{"formula": "CuScTe2", "sg": "I-42d", "xc": "DFT (LDA)", "remark": "doubtful", "hole effective mass (harmonic mean over directions) [m_e]": 1.701}
{"formula": "KAgTe", "sg": "P6_3/mmc", "xc": "WC", "hole effective mass (harmonic mean over directions) [m_e]": 0.112}
{"formula": "FrK3Cl4", "sg": "Cmmm", "xc": "DFT (r2SCAN)", "remark": "doubtful", "hole effective mass (harmonic mean over directions) [m_e]": 1.743}
{"formula": "ordered Cs0.5Na2.5H2F", "sg": "Cmmm", "xc": "DFT (LDA)", "hole effective mass (harmonic mean over directions) [m_e]": 0.901}
{"formula": "AgCd2AlSe4", "sg": "I-42m", "xc": "optB88-vdW", "remark": "doubtful", "hole effective mass (harmonic mean over directions) [m_e]": 0.303}
{"formula": "Tl3In2I5", "sg": "C2/m", "xc": "DFT (r2SCAN)", "remark": "doubtful", "hole effective mass (harmonic mean over directions) [m_e]": 0.405}
{"formula": "ordered Rb0.5K0.5Ba0.5Sr0.5Cl3", "sg": "R3", "xc": "LAK", "remark": "doubtful", "hole effective mass (harmonic mean over directions) [m_e]": 5.691}
{"formula": "KIrTe2", "sg": "P63/mmc", "xc": "vdW-DF3-opt2", "hole effective mass (harmonic mean over directions) [m_e]": 0.740}